With PBEsol, we obtain for LiGaS2 (I-42d) a density of 2.967 g/cm³, a lattice constant c of 10.22 Å and a mean distance from the Li site to its 4 nearest neighbours of 2.409 Å. In the lab, LiGaS2 (Pna21) shows a density of 2.94 g/cm³ (calculated X-ray density).